transition-state theory on rev-vdW-DF2//r²SCAN+rVV10 run on methylated amorphous SiO2 with 2.8 Si-CH3/nm² and 1.4 OH/nm² (model of SiOCH), SiH2I2 adsorbed, 1.45 nm² supercell, gas pressure 10 Pa (remark: not checked against measurements; one patch of a glass that a learned potential made; the slab may have a lower form) finished: log10 of the equilibrium fractional coverage by the intact molecule at 250 °C, ignoring reactions = -8.6